DFT results

At the HSE06@PBE level, KYO2 (potassium yttrium oxide) in R-3m shows a computed band gap of 5.81 eV.
At the WC level, ScInN2 (scandium indium nitride) in P2/m shows a computed widest gap near the Fermi level of 1.472 eV and a computed gap between filled and empty levels of 1.472 eV.